## triclinic Bi3Sb3S4Te5 (space group P1, No. 1), 2D form, number of layers: 2
SCAN results
remark: doubtful
ionization energy: 4.77 eV

## Cs2BeO2 (space group C2/m), (010) surface, 5.9 Å film
PBEsol results
ionization energy: 3.00 eV

## tetragonal NbAlO4(110) slab (space group I41md, No. 109), 9.1 Å thin film
PBEsol results
ionization energy: 7.78 eV

## tetragonal NbSmNaKO5(100) slab (space group P4/nmm, No. 129), 5.6 Å thin film
HSE06 results
ionization energy: 5.90 eV

## monoclinic Zn2MgRb2Se4(010) slab (space group C2/m, No. 12), 4.0 Å thin film
r2SCAN results
ionization energy: 4.96 eV

## tetragonal ordered Cd0.2Hg0.8S0.4Se0.6(100) slab (space group I-4m2, No. 119), 4.3 Å thin film
HSE06 results
ionization energy: 5.89 eV

## rhombohedral Te2As2S (space group R-3m, No. 166), 2D form, 1L
vdW-DF-cx results
ionization energy: 4.97 eV

## orthorhombic ordered Cd0.6Zn0.4S0.4Te0.6(100) slab (space group Imm2, No. 44), 4.3 Å thin film
r2SCAN+rVV10 results
ionization energy: 5.31 eV

## WSTe, neutral antisite tungsten on the tellurium sublattice in a sheet, 48 atoms per supercell
r2SCAN+rVV10 results
remark: doubtful
ionization energy: 5.18 eV

## orthorhombic Hg2CdS2Se(010) slab (space group Cmc21, No. 36), 3.6 Å thin film
PBEsol results
ionization energy: 5.45 eV

## trigonal Cd6S2Se3Te(10-10) slab (space group P31m, No. 157), 6.4 Å thin film
HSE06 results
ionization energy: 6.27 eV

## rhombohedral CaGe2As2 (space group R-3m, No. 166), 2D form, number of layers: 3
rVV10 results
ionization energy: 3.99 eV

## monoclinic Al2Ca3Ge4(110) slab (space group C2/m, No. 12), 3.8 Å thin film
HSE06 results
ionization energy: 3.45 eV

## Gd2Si2O7 (space group P21/c), (010) surface, 16.5 Å film
HISS results
ionization energy: 7.91 eV

## monoclinic Ag2SO3(001) slab (space group P21/c, No. 14), 4.7 Å thin film
PBEsol results
ionization energy: 5.89 eV

## ordered PtS0.5Se1.5, neutral antisite platinum on the selenium sublattice (site 1 of 2) in a sheet, 24 atoms per supercell
PBEsol results
ionization energy: 5.78 eV